First-principles data

## Na₂PbHgCl₆ (R3), +1.5% [11̄00] uniaxial strain
HSEsol+SOC results
calculated band gap: 3.14 eV

## K₅AuBi₂ (R3̄m)
r2SCAN results
calculated band gap: 0.74 eV

## LaNiON (Pmmm)
HSE06 results
calculated band gap: 0.00 eV

## Ga₂InN₂Sb (Cm)
HSE12s results
remark: doubtful: it relaxed to a cell whose proportions differ from the given one's by over 8%
calculated band gap: 0.00 eV

## Cd₂Pb₂SnS₅ (R3m)
HISS results
calculated band gap: 1.36 eV

## MgScIrSn (F4̄3m)
r2SCAN results
calculated band gap: 0.84 eV

## Mg₃HgSe₄ (P4̄3m)
PBEsol results
calculated band gap: 1.33 eV

## Mo₂Ru₂CoIrSi₆ (Fmm2), [010], [001] shear strain component = +1.2%
r2SCAN results
calculated band gap: 0.00 eV

## Sc2NiBi (Amm2)
AM05 results
calculated band gap: 0.00 eV

## MgCd2Te3 (P3m1)
HSE06 results
calculated band gap: 1.91 eV

## L12 TaRh₃ (Pm3̄m), uniaxial [001] strain of +2.4%, laterally clamped
PBEsol results
calculated band gap: 0.00 eV

## In4P3Sb (R3m), on the lattice of In4P3As
r2SCAN results
calculated band gap: 0.00 eV